crystal, theory, remark, result
splitting of surface-bound C6H6 into surface-bound cyclo[CCHCHCHCHCH] and one H adatom on the (0001) face of ruthenium, harmonic transition-state theory on r²SCAN+rVV10//rev-vdW-DF2, the same calculation in rev-vdW-DF2 missed its lab check on barriers, "decadic logarithm of the forward rate coefficient in s⁻¹ at 200 °C 5.0; decadic logarithm of the forward rate coefficient in s⁻¹ at 300 °C 6.4; decadic logarithm of the forward rate coefficient in s⁻¹ at 400 °C 7.4; log10(k_rev/s⁻¹) at 300 °C, per site at unit coverages 8.0; common logarithm of the reaction probability per molecule striking the surface from the gas at 300 °C 0.0"
reaction Al(C2H5)(Cp)* → Al(C2H5)* + (Cp)* on Al-terminated θ-CuAl2(001), harmonic transition-state theory on RPBE//rev-vdW-DF2, a bond is so stretched that an adsorbate may be little more than its pieces; the saddle has no imaginary mode on a rigid slab, decadic logarithm of the forward rate coefficient in s⁻¹ at 200 °C 12.5; decadic logarithm of the forward rate coefficient in s⁻¹ at 300 °C 12.5; decadic logarithm of the forward rate coefficient in s⁻¹ at 400 °C 12.5
dissociation of adsorbed NO into adsorbed N and O on Si-terminated tetragonal MoSi2(112), harmonic transition-state theory on rev-vdW-DF2, this method missed its lab check on barriers; the surface itself rearranges, "decadic logarithm of the forward rate coefficient in s⁻¹ at 200 °C 11.7; decadic logarithm of the forward rate coefficient in s⁻¹ at 300 °C 12.0; decadic logarithm of the forward rate coefficient in s⁻¹ at 400 °C 12.2; log10(k_rev/s⁻¹) at 300 °C, per site at unit coverages -11.4"
elementary step SiH(CH3)3* + * → SiH(CH3)2* + CH3* on Co(0001), harmonic transition-state theory on rev-vdW-DF2, this method missed its lab check on barriers; it probably has a faster way to split, "decadic logarithm of the forward rate coefficient in s⁻¹ at 200 °C -1.7; decadic logarithm of the forward rate coefficient in s⁻¹ at 300 °C 0.5; decadic logarithm of the forward rate coefficient in s⁻¹ at 400 °C 2.0; log10(k_rev/s⁻¹) at 300 °C, per site at unit coverages -8.1; common logarithm of the reaction probability per molecule striking the surface from the gas at 300 °C -11.4"
the reaction WO2* → WO* + O* on Si-terminated tetragonal WSi2(112), harmonic transition-state theory on r²SCAN+rVV10//rev-vdW-DF2, the same calculation in rev-vdW-DF2 missed its lab check on barriers; the surface itself rearranges, "decadic logarithm of the forward rate coefficient in s⁻¹ at 200 °C -3.3; decadic logarithm of the forward rate coefficient in s⁻¹ at 300 °C -0.4; decadic logarithm of the forward rate coefficient in s⁻¹ at 400 °C 1.7; log10(k_rev/s⁻¹) at 300 °C, per site at unit coverages 1.3"
the reaction AlH* → Al* + H* on Ir(111), harmonic transition-state theory on optB88-vdW//rev-vdW-DF2, the same calculation in rev-vdW-DF2 missed its lab check on barriers; an earlier saddle may be higher, "decadic logarithm of the forward rate coefficient in s⁻¹ at 200 °C 10.8; decadic logarithm of the forward rate coefficient in s⁻¹ at 300 °C 11.2; decadic logarithm of the forward rate coefficient in s⁻¹ at 400 °C 11.4; log10(k_rev/s⁻¹) at 300 °C, per site at unit coverages 11.6"
surface step W(CH3)Cl4* + H* → WCl4* + CH4* on the (110) face of tungsten, harmonic transition-state theory on RPBE//rev-vdW-DF2, "the path may rise further; only an estimate, as no saddle converged", "200 °C forward rate constant per site at unit coverages, log10(k/s⁻¹) -1.8; 300 °C forward rate constant per site at unit coverages, log10(k/s⁻¹) 0.8; 400 °C forward rate constant per site at unit coverages, log10(k/s⁻¹) 2.7; log10(k_rev/s⁻¹) at 300 °C, per site at unit coverages -2.2"
reaction SiF2N(CH3)2* → N(CH3)2* + SiF2* on Si-terminated MnP-type RhSi(011) (axes b < a < c), harmonic transition-state theory on RPBE//rev-vdW-DF2, -, "decadic logarithm of the forward rate coefficient in s⁻¹ at 200 °C 8.9; decadic logarithm of the forward rate coefficient in s⁻¹ at 300 °C 9.7; decadic logarithm of the forward rate coefficient in s⁻¹ at 400 °C 10.2; log10(k_rev/s⁻¹) at 300 °C, per site at unit coverages 9.2"
elementary step Si(CH3)2* + * → SiCH3* + CH3* on Cu(111), harmonic transition-state theory on optB88-vdW//rev-vdW-DF2, the same calculation in rev-vdW-DF2 missed its lab check on barriers, "decadic logarithm of the forward rate coefficient in s⁻¹ at 200 °C 1.0; decadic logarithm of the forward rate coefficient in s⁻¹ at 300 °C 3.0; decadic logarithm of the forward rate coefficient in s⁻¹ at 400 °C 4.4; log10(k_rev/s⁻¹) at 300 °C, per site at unit coverages 9.6"
bond scission in adsorbed CH3CHCHC yielding CH3CCHC* + H* on the Ni/Si termination of NiSi(010) (Miller indices for b < a < c), harmonic transition-state theory on r²SCAN+rVV10//rev-vdW-DF2, the same calculation in rev-vdW-DF2 missed its lab check on barriers, "decadic logarithm of the forward rate coefficient in s⁻¹ at 200 °C 0.2; decadic logarithm of the forward rate coefficient in s⁻¹ at 300 °C 2.5; decadic logarithm of the forward rate coefficient in s⁻¹ at 400 °C 4.1; log10(k_rev/s⁻¹) at 300 °C, per site at unit coverages 1.5"
reaction Ti(CH3CH(CH3)O)2(NH2)* → Ti(CH3CH(CH3)O)(NH2)* + CH3CH(CH3)O* on N/Ti-terminated TiN(100), harmonic transition-state theory on RPBE//rev-vdW-DF2, -, "decadic logarithm of the forward rate coefficient in s⁻¹ at 200 °C -2.3; decadic logarithm of the forward rate coefficient in s⁻¹ at 300 °C 0.4; decadic logarithm of the forward rate coefficient in s⁻¹ at 400 °C 2.3; log10(k_rev/s⁻¹) at 300 °C, per site at unit coverages 5.8"
SiH2SiH2* → 2 SiH2* on Si-terminated CoSi2(111), harmonic transition-state theory on RPBE//rev-vdW-DF2, a bond is so stretched that an adsorbate may be little more than its pieces; no saddle was found on the path, decadic logarithm of the forward rate coefficient in s⁻¹ at 200 °C 12.9; decadic logarithm of the forward rate coefficient in s⁻¹ at 300 °C 13.0; decadic logarithm of the forward rate coefficient in s⁻¹ at 400 °C 13.1
CH2CHCC(a) → CHCHCC(a) + H(a) on the Mo(111) facet, harmonic transition-state theory on rev-vdW-DF2, this method missed its lab check on barriers, "decadic logarithm of the forward rate coefficient in s⁻¹ at 200 °C 7.4; decadic logarithm of the forward rate coefficient in s⁻¹ at 300 °C 8.3; decadic logarithm of the forward rate coefficient in s⁻¹ at 400 °C 9.0; log10(k_rev/s⁻¹) at 300 °C, per site at unit coverages 5.0"
splitting of chemisorbed TaI4 into adsorbed TaI3 and an iodine adatom on Si-terminated TaSi2(10-12), harmonic transition-state theory on r²SCAN+rVV10//rev-vdW-DF2, the same calculation in rev-vdW-DF2 missed its lab check on barriers, decadic logarithm of the forward rate coefficient in s⁻¹ at 200 °C 12.1; decadic logarithm of the forward rate coefficient in s⁻¹ at 300 °C 12.1; decadic logarithm of the forward rate coefficient in s⁻¹ at 400 °C 12.1
AlH(CH3)2* + RuF5* -> AlH(CH3)2F* + RuF4* on Al-terminated RuAl (100), harmonic transition-state theory on rev-vdW-DF2, this method missed its lab check on barriers, "200 °C forward rate constant per site at unit coverages, log10(k/s⁻¹) 7.7; 300 °C forward rate constant per site at unit coverages, log10(k/s⁻¹) 8.7; 400 °C forward rate constant per site at unit coverages, log10(k/s⁻¹) 9.5; log10(k_rev/s⁻¹) at 300 °C, per site at unit coverages -9.7"
"SiCl2I* -> SiCl2* + I* on IrSi(011) with Si termination, in the b < a < c setting", harmonic transition-state theory on r²SCAN+rVV10//rev-vdW-DF2, the same calculation in rev-vdW-DF2 missed its lab check on barriers, "decadic logarithm of the forward rate coefficient in s⁻¹ at 200 °C 11.1; decadic logarithm of the forward rate coefficient in s⁻¹ at 300 °C 11.3; decadic logarithm of the forward rate coefficient in s⁻¹ at 400 °C 11.5; log10(k_rev/s⁻¹) at 300 °C, per site at unit coverages 4.7"